Within optB86b-vdW, two MoSSe layers stacked halfway between AbA BcB and AbA CaC, the top one Se-Mo-S and the bottom one S-Mo-Se from below (with +2% biaxial strain applied, stacking notation starts at the bottom, capitals mark anions) (remark: not checked against measurements; sensitive to the choice of valence shells) is found to have an energy measured from that of the AbA BcB registry of 16.28 meV per unit cell and a vertical separation between the closest atomic planes of neighboring layers of 3.306 Å.